Simulation summary

Task: estimate the r2SCAN+U result for CrTa2O6 in P21/c.
Answer: maximum altermagnetic spin splitting 0.09 eV, average altermagnetic spin splitting 0.022 eV and energy by which the lowest altermagnetic ordering is favored over its best non-AM competitor 1.2 meV per magnetic atom

Q: What does GGA-PBE give for pseudobrookite CoTi2O5?
A: The volume per atom is 12 Å³ per atom.

Task: estimate the r2SCAN meta-GGA result for hexagonal W3Re2Si3C in P63/mcm.
Answer: total magnetic moment per atom 0.0 Bohr magnetons per atom

In the lab, Sb2O3 (orthorhombic, Pccn) shows a density of 5.7 g/cm³ (approximate). In the lab, Sb2O3 (phase not stated) shows a cohesive energy of 4.14 eV per atom (heats of formation).
Q: What does r2SCAN+rVV10 give for Sb2O3 in Pccn (no spin)?
A: The mass density is 5.94 g/cc and the cohesion energy is 4.28 eV/atom.

Q: What does r2SCAN meta-GGA give for monoclinic Ag5Fe3Al2O10 in Pm?
A: The volume per atom is 13 Å³ per atom.

Task: estimate the r2SCAN+U result for monoclinic Ba3Co2FeO8 in P21/m.
Answer: max. atomic moment 3.37 μB, saturation magnetization 0.00 T and energy change from FM to the most stable non-FM ordering -47 meV per magnetic atom

Q: What does GGA-PBE give for tetragonal ScTaCo2Sb2 in I-42d?
A: The calculated E_g (direct) is 1.18 eV.

Task: estimate the r2SCAN meta-GGA result for Na5InO4 in P-4m2.
Answer: E_form -1.5 eV/atom

Task: estimate the HSE06 hybrid DFT result for tetragonal CdIn2SnSe4 in I-42m.
Answer: calculated E_gap 0.2 eV

Task: estimate the r2SCAN+rVV10 result for tetragonal MgFeGe in P4/nmm.
Answer: E_form -0.2 eV/atom

Q: What does r2SCAN meta-GGA give for hexagonal YCo2 in P6/mmm?
A: The mass density is 6.51 g/cc, the energy above the convex hull of competing phases is 23 meV/atom, the cohesion energy is 4.64 eV/atom and the DOS at E_F is 0.26 per eV per atom.